{"formula": "CsCdTlF4", "sg": "I4mm, tetragonal", "xc": "r²SCAN+D3(BJ)", "volume [Å³ per atom]": 19.9}